Ag2GeS3 (space group Cmc21); r²SCAN with spin–orbit coupling; VB spin splitting 12 meV; CB spin splitting 0.00 meV
CsRbCdBr4 (space group Ama2); r²SCAN with spin–orbit coupling; VB spin splitting 0.00 meV; valence-band spin-splitting coefficient α 0.08 eV Å; CB spin splitting 0.00 meV